Simulation summary

DFT (r2SCAN) predicts that cubic Pd$_{7}$Cd [Fm-3m, #225] (+1.2% biaxial strain in the (110) plane) has a calculated density of 11.45 g cm⁻³, a mean nearest-neighbor separation of 2.758 Å, a distance from cadmium to the closest atom in its first coordination shell of 2.758 Å, a longest center-to-vertex distance in the Cd coordination polyhedron of 2.823 Å and a strain along the (110) plane normal of -1.156 %.

DFT (r2SCAN) gives SnC12Si [R3m] a calculated density of 4.543 g cm⁻³, a mean nearest-neighbor separation of 1.611 Å, a lattice constant a of 2.668 Å, a cell length c of 51.75 Å and a mean distance d$_{avg}$ of the 4 nearest atoms from the C site of 1.687 Å.

r2SCAN+D3(BJ) predicts that HfZrO6 [Pm] has a calculated density of 6.700 g cm⁻³, a mean nearest-neighbor separation of 1.825 Å, a lattice constant a of 4.014 Å, a unit cell dimension b of 3.245 Å, a cell length c of 7.018 Å and a ∠(a, c) of the conventional cell of 97.42 deg.

DFT (PBEsol) predicts that tetragonal ScHfCoZn [P4mm, #99] (spins alternating (110) planes) has a calculated density of 8.842 g cm⁻³ and a mean nearest-neighbor separation of 2.716 Å.

hybrid DFT (HSE06) gives trigonal Ba$_{3}$CaHf$_{2}$O$_{8}$ [P-3m1, #164] a calculated density of 6.186 g cm⁻³, a mean nearest-neighbor separation of 2.093 Å, a lattice constant a of 6.146 Å, a cell length c of 7.690 Å and a mean distance d$_{avg}$ of the 4 nearest atoms from the Hf site of 1.932 Å.

DFT (r2SCAN) gives Hf5In2N3 [R-3m] a calculated density of 12.41 g cm⁻³, a mean nearest-neighbor separation of 2.412 Å, a lattice constant a of 3.203 Å, a cell length c of 52.58 Å and a mean distance between the Hf site and its first-shell neighbors of 2.251 Å.

hybrid DFT (HSE06) gives monoclinic SrCd$_{2}$H$_{6}$ [C2/m, #12] a calculated density of 3.331 g cm⁻³, a mean nearest-neighbor separation of 1.927 Å, a lattice constant a of 12.49 Å, a unit cell dimension b of 4.373 Å, a cell length c of 8.454 Å and a ∠(a, c) of the conventional cell of 136.6 deg.

DFT (r2SCAN) gives cubic Li$_{2}$Ti$_{3}$VO$_{8}$ [P4$_{3}$32, #212] (remark: not the ground state) a calculated density of 3.828 g cm⁻³, a mean nearest-neighbor separation of 1.960 Å, a lattice constant a of 8.357 Å and a mean distance d$_{avg}$ of the 6 nearest atoms from the V site of 2.059 Å.

DFT (r2SCAN) gives Cd4Mg3S6Se [R3m] a calculated density of 3.811 g cm⁻³, a mean nearest-neighbor separation of 2.500 Å, a lattice constant a of 4.119 Å, a cell length c of 70.62 Å and a mean distance d$_{avg}$ of the 4 nearest atoms from the Mg site of 2.499 Å.

DFT (r2SCAN) gives rhombohedral CdHgZn$_{3}$S$_{5}$ [R3m, #160] a calculated density of 5.070 g cm⁻³, a mean nearest-neighbor separation of 2.388 Å, a lattice constant a of 3.934 Å, a cell length c of 49.07 Å and a mean distance d$_{avg}$ of the 4 nearest atoms from the S site of 2.429 Å.

DFT (PBEsol) predicts that tetragonal Cs$_{2}$KTbCl$_{6}$ [P4/mmm, #123] (P4/mmm order with 67% unlike pairs) has a calculated density of 3.276 g cm⁻³ and a mean nearest-neighbor separation of 2.904 Å.

DFT (r2SCAN) gives monoclinic Ir$_{2}$Sb$_{3}$N [P2$_{1}$, #4] a calculated density of 10.12 g cm⁻³, a mean nearest-neighbor separation of 2.315 Å, a lattice constant a of 5.930 Å, a unit cell dimension b of 5.577 Å, a cell length c of 7.965 Å and a ∠(a, c) of the conventional cell of 107.9 deg.

DFT (r2SCAN) predicts that monoclinic Si$_{2}$Ge$_{3}$C [Cm, #8] has a calculated density of 4.542 g cm⁻³, a mean nearest-neighbor separation of 2.103 Å, a lattice constant a of 12.19 Å, a unit cell dimension b of 3.629 Å, a cell length c of 5.214 Å and a ∠(a, c) of the conventional cell of 115.0 deg.

DFT (r2SCAN) gives trigonal Sb$_{2}$AlNAs$_{2}$ [P-3m1, #164] a calculated density of 6.330 g cm⁻³, a mean nearest-neighbor separation of 2.583 Å, a lattice constant a of 3.799 Å, a cell length c of 9.115 Å and a mean distance d$_{avg}$ of the 3 nearest atoms from the Sb site of 2.542 Å.